DFT results

We ran harmonic transition-state theory on r2SCAN+rVV10//rev-vdW-DF2 on the reaction of adsorbed NH3 with adsorbed Cl to form adsorbed NH2 and adsorbed HCl on the Al-terminated (110) facet of Al3Ti (remark: the same calculation in rev-vdW-DF2 missed its lab check on barriers) and found that its log10 of the backward rate constant in s⁻¹ (300 °C, per site at unit coverages) is 7.6.